Calculations on Cs4SnSiP4 (space group I222) with DFT-r2SCAN yield a magnetic moment of 0.00 μ_B/atom.
With r²SCAN+rVV10, we obtain for BeIr₂B₂ (space group I4/mmm, #139) a magnetic moment of 0.00 μ_B/atom.
With r²SCAN+rVV10, we obtain for BaZr2SnO6 (space group R3m) a magnetic moment of 0.00 μ_B/atom.
With DFT-HSE06, we obtain for LiNb3O8 (space group P21/c) a magnetic moment of 0.00 μ_B/atom.